Calculated properties

RPBE ΔSCF on r2SCAN+rVV10 geometries gives a surface Cu atom (bonded to 8 Cu, and to O of the adsorbate; 0.1 Å above the adsorbate-free surface's top heavy atom; one of 2 alike) beside intact adsorbed iPrOH on uncovered (100) face of copper (coverage 0.99 × 10¹⁴ cm⁻²) an EB(Cu 2p3/2) (EF = 0, calibrated to one experimental line) of 932.40 eV and a Cu 2p3/2 chemical shift referenced to the substrate's own Cu 2p3/2 line of -0.41 eV.